Calculated properties

Within transition-state theory on RPBE with r2SCAN+rVV10's prefactor, an isolated Mo adatom on Cu(100) (remark: the same calculation in r2SCAN+rVV10 missed its lab check on barriers) is found to have a hopping rate per path in the easiest direction at 25 °C of 74000 s⁻¹, a hopping rate per path in the easiest direction at 100 °C of 2.4e+06 s⁻¹, a hopping rate per path in the easiest direction at 250 °C of 1.3e+08 s⁻¹ and a hopping rate per path in the easiest direction at 400 °C of 1.2e+09 s⁻¹.